At the r²SCAN level, Al4PSb3 [P3m1, #156] shows a computed smallest direct gap of 0.578 eV. According to HSE06, Pb3O4 [Pbam] has a computed smallest direct gap of 2.588 eV. According to r2SCAN+D3(BJ), K2Li3I5 [C2/m] has a computed smallest direct gap of 4.736 eV. According to r2SCAN+rVV10, PdO2F2 [P-1, #2] has a computed smallest direct gap of 1.251 eV. According to mBJ, SnPbSi2O8 [Cmm2, #35] has a computed smallest direct gap of 2.322 eV. According to r2SCANh, RbTaF6 [Fm-3m, #225] (under uniaxial strain of +1% in the [111] direction) has a computed smallest direct gap of 8.289 eV. At the HSEsol level, PbSn2ZnS4 [Cm, #8] (+1.5% (100) biaxial strain) shows a computed smallest direct gap of 1.521 eV, an energy relative to the unstrained cell of 1.859 meV/atom and a mean in-plane stress, positive in tension of 0.791 GPa. According to HSE06, Bi3SbO2Te4 [Cm] has a computed smallest direct gap of 1.287 eV. At the optB86b-vdW level, Ga6AlAsSb6 [Imm2, #44] (under uniaxial strain of -0.5% in the [100] direction) (remark: doubtful: the gap is so narrow that the bands may be crossed or inverted) shows a computed smallest direct gap of 0.040 eV. According to HSE06, Ba2Lu2AgAuSe2Te4 [Amm2] has a computed smallest direct gap of 1.829 eV. According to PBEsol, CsH2P [Cm, #8] has a computed smallest direct gap of 1.733 eV. At the PBEsol level, Cs2AuScH6 [Cm, #8] shows a computed smallest direct gap of 2.103 eV. At the r²SCAN level, ScIn2AlN4 [Cmmm] (-3% uniaxial strain along [001]) shows a computed smallest direct gap of 1.516 eV. At the TASK level, GaPOS3 [P1, #1] shows a computed smallest direct gap of 4.101 eV. At the OFR2 level, 4H-SiC [P6_3mc, #186] shows a computed smallest direct gap of 3.382 eV. In the lab, SiC (cubic, F-43m) shows a smallest direct gap of 6.0 eV (300 K). At the GW (G0W0 from PBEsol) level, BaTiO3 [C222_1, #20] shows a computed smallest direct gap of 3.708 eV. Experiment gives BaTiO3 (P4mm) a smallest direct gap of 3.05 eV (298 K, optical absorption). According to HSE06, Zn2SnSiO6 [R3] has a computed smallest direct gap of 4.051 eV. At the DD-r2SCANH level, wurtzite BeSe [P63mc] (+4.5% shear strain between [1-100] and [11-20]) shows a computed smallest direct gap of 5.280 eV. When unstrained BeSe (zincblende, F-43m) is measured, the smallest direct gap is 5.5 eV (direct gap at zone centre). At the PBEsol level, Cd4ZnSTe4 [R3m, #160] (-1.5% (11-20) biaxial strain) shows a computed smallest direct gap of 0.302 eV. According to HSE06+D3(BJ), InSbS3 [Cmc21] (+2.4% uniaxial strain along [010], other dimensions held) has a computed smallest direct gap of 1.764 eV, an energy relative to the unstrained cell of 1.969 meV/atom and a uniaxial stress, positive in tension of 1.075 GPa. At the HSE12s level, BaMgB2O5 [C2] (-1% biaxial strain in the (100) plane) shows a computed smallest direct gap of 6.817 eV, an energy relative to the unstrained cell of 0.957 meV/atom and a mean in-plane stress, positive in tension of -1.172 GPa. According to mTASK, Zn4SSe3 [P3m1, #156] has a computed smallest direct gap of 3.133 eV. According to rVV10, ZrTe2S6 [C2/m, #12] (-2% (001) biaxial strain) has a computed smallest direct gap of 1.076 eV. According to HISS, TiOs2Ge [Fm-3m] (remark: doubtful) has a computed smallest direct gap of 1.049 eV.